DFT results

Formula & Symmetry & Case & Functional & Remark & Result \\
\hline
tetragonal intermetallic Ta$_6$Mo & I4/mmm & -4.5% isotropic strain within the (110) plane & PET-OMat-S (machine-learned potential) & - & energy relative to the unstrained cell 55.89 meV/atom; mean in-plane stress, positive in tension -12.96 GPa \\
hexagonal intermetallic LuNi$_5$ & P6/mmm & +3% strain along [0001], no Poisson relaxation & PET-OMat-S (machine-learned potential) & - & energy relative to the unstrained cell 10.42 meV/atom; uniaxial stress, positive in tension 8.167 GPa \\
monoclinic C$_5$FeO$_5$ & C2/c & -1% isotropic strain within the (001) plane & r2SCAN+rVV10 & - & energy relative to the unstrained cell 0.177 meV/atom; mean in-plane stress, positive in tension -0.214 GPa \\
monoclinic Ba$_4$I$_2$PbSe & P2/m & -1.5% isotropic strain within the (001) plane & WC & - & energy relative to the unstrained cell 2.081 meV/atom; mean in-plane stress, positive in tension -0.497 GPa \\
trigonal Mo$_2$S$_2$Te$_4$W & P3m1 & -1% [11$\bar{2}$0] uniaxial strain & rev-vdW-DF2 & - & energy relative to the unstrained cell 1.117 meV/atom; uniaxial stress, positive in tension -1.456 GPa \\
Ru & - & +1.12% shear deformation between [1$\bar{1}$00] and [0001] & EAM (force field) & - & energy relative to the unstrained cell 1.055 meV/atom; shear stress 2.224 GPa \\
tetragonal intermetallic Ti$_2$Rh & I4/mmm & +1.5% [001] uniaxial strain & SevenNet-l3i5 (machine-learned potential) & - & energy relative to the unstrained cell 0.691 meV/atom; uniaxial stress, positive in tension 0.950 GPa \\
rhombohedral GeHfMg$_2$O$_6$ & R3 & +2.4% [0001] uniaxial strain & PET-MAD-S 1.6+D3(BJ) (machine-learned potential) & - & energy relative to the unstrained cell 4.403 meV/atom; uniaxial stress, positive in tension 5.518 GPa \\
r-Al$_2$Ti & - & +3% isotropic strain within the (001) plane & MEAM (force field) & - & energy relative to the unstrained cell 17.37 meV/atom; mean in-plane stress, positive in tension 5.313 GPa \\
tetragonal Hg$_5$S$_2$Te$_3$ & I$\bar{4}$m2 & +2.25% shear deformation between [001] and [110] & SG4 & - & energy relative to the unstrained cell 0.710 meV/atom; shear stress 0.325 GPa \\
monoclinic zirconium titanium vanadium carbide ZrTi$_2$VC$_4$ & C2/m & (001) biaxial strain, ε$_∥$ = -3.6%, ε$_⊥$ = 0 & GFN1-xTB (tight binding) & - & energy relative to the unstrained cell 54.49 meV/atom; mean in-plane stress, positive in tension -27.80 GPa \\
NaSbV4O12 & P-1 & +3% biaxial strain in the (001) plane & GGA-PBEsol & - & energy relative to the unstrained cell 3.919 meV/atom; mean in-plane stress, positive in tension 1.615 GPa \\
orthorhombic hafnium titanium tantalum silicide Hf$_3$TiTa$_4$Si$_4$ & Amm2 & -3% strain along [010], no Poisson relaxation & r²SCAN & doubtful & energy relative to the unstrained cell 19.96 meV/atom \\
orthorhombic barium tungsten oxide Ba$_2$WO$_5$ & Pnma & +1.5% isotropic strain within the (001) plane & PET-OMAD-S (machine-learned potential) & - & energy relative to the unstrained cell 2.869 meV/atom; mean in-plane stress, positive in tension 1.963 GPa \\
rhombohedral thallium oxide Tl$_2$O & R$\bar{3}$m & +1.5% strain along [11$\bar{2}$0], no Poisson relaxation & PET-MAD-S 1.6+D3(BJ) (machine-learned potential) & - & energy relative to the unstrained cell 0.982 meV/atom; uniaxial stress, positive in tension 0.865 GPa \\
rhombohedral zinc indium aluminum selenide Zn$_3$InAlSe$_6$ & R3 & +1.5% isotropic strain within the (0001) plane & MACE-MPA-0 (machine-learned potential) & - & energy relative to the unstrained cell 3.193 meV/atom; mean in-plane stress, positive in tension 1.288 GPa \\